cotunnite (PbCl2) [Pnma], (101) surface, ending in Cl over Pb by r²SCAN+rVV10 → surface relaxation Δz of the outer Cl atoms (relative to the slab center, outward positive) 0.07 angstrom
Au₂(Se₂O₅)(SeO₃)₂ [C2/c, #15], missing Au atom, Wyckoff position 4c at (0.25, 0.25, 0) by r²SCAN with HSE06 band edges (remark: further charges may be stable) → (-2/-3) level relative to the valence band maximum 2.34 eV, (-2/-3) level's depth below the conduction band minimum 0.64 eV